crystal; system; functional; Ni 3d AO contribution to the excess-electron MO (rearranged anion) [%]; Cl 3p AO contribution to the excess-electron MO (rearranged anion) [%]; root-mean-square radius of the orbital occupied by the excess electron in the rearranged anion [Å]
gaseous NiCl2(tmeda); name: dichloro(tetramethylethylenediamine)nickel; ωB97M-V//ωB97X-D3(BJ); 91; 8; 1.1